19H-SiC in P3m1, electrons by r2SCAN+SOC -> peak τ-scaled power factor σS²/τ at 900 K under the constraint abs(S) ≥ 100 μV K⁻¹ 33 ×10¹⁰ W/(m K² s)
Ba$_{4}$NBr$_{3}$ in Pmn2$_{1}$, orthorhombic by r2SCAN+rVV10 -> E above hull 37 meV per atom